rSCAN gives rock salt silver(I) chloride in No. 225 (-1.5% [110] uniaxial strain) a m$_{e}$* of 0.28 m_0. As measured, unstrained AgCl (Fm-3m) has an electron mass of 0.43 m_e (polaron mass, cyclotron resonance).
TPSS predicts that GeSi3O8 in Cmmm (-0.8% biaxial strain in the (001) plane) has a m$_{e}$* of 0.41 m_0.
GGA-PBE predicts that Sc$_{2}$YLaO$_{6}$ in No. 123 has a m$_{e}$* of 0.66 m_0.
GLLB-SC gives SnGeSeTe in No. 6 ([100]–[010] shear strain: +5.4%) a m$_{e}$* of 0.26 m_0.
DFT-LDA gives Ga3AlN4 in C2/m (on the lattice of Sc3AlN4) (remark: doubtful: the gap is so narrow that the bands may be inverted) a m$_{e}$* of 0.23 m_0.
DFT-LDA predicts that FeGeSiO$_{6}$ in No. 3 has a m$_{e}$* of 1.70 m_0.
DFT-LDA gives beta-CdH$_{2}$O$_{2}$ (+3% [11$\bar{2}$0] uniaxial strain) a m$_{e}$* of 0.30 m_0.
LDA+U predicts that BaSrTi$_{2}$O$_{6}$ (BST50) in No. 6 (-3% [100] uniaxial strain) has a m$_{e}$* of 0.66 m_0.
SCAN predicts that Pb2ZrTiO6 in Pmm2 (remark: doubtful) has a m$_{e}$* of 1.12 m_0.
DFT-LDA gives B$_{3}$NP$_{2}$ in No. 156 a m$_{e}$* of 0.41 m_0.
PBE+D3(BJ) gives MoW$_{3}$S$_{2}$Se$_{6}$ in No. 156 (-2.4% [11$\bar{2}$0] uniaxial strain) (remark: doubtful) a m$_{e}$* of 0.49 m_0.
r²SCAN predicts that Ni3TeO6 in R3 (-2% biaxial strain in the (0001) plane) has a m$_{e}$* of 0.40 m_0.